Computed values

cubic Si [Fd-3m], cleavage through a sheet of Ti on Si sites in the (111) plane, 1.95 Ti atoms/nm² (1 per 4 primitive surface cells), charge-neutral supercell, cleaved between atomic layers 2.36 Å apart by r2SCAN => normal traction T_n at rigid opening δ = 0.25 Å 15.7 GPa, normal traction T_n at rigid opening δ = 0.45 Å 19.8 GPa, normal traction T_n at rigid opening δ = 0.6 Å 20.5 GPa, normal traction T_n at rigid opening δ = 0.65 Å 20.5 GPa, normal traction T_n at rigid opening δ = 0.9 Å 18.9 GPa, normal traction T_n at rigid opening δ = 1.4 Å 13.1 GPa